First-principles data

LDA run on Ga4SiC4 (P6_3mc) finished: theoretical direct band gap = 1.926 eV
B3LYP run on Zn6S5Te (R3) finished: theoretical direct band gap = 3.133 eV
LDA (VWN) run on AsS2 (C2/m) finished: theoretical direct band gap = 0.905 eV
optPBE-vdW run on MgSn5S6 (C2/m) finished: theoretical direct band gap = 0.466 eV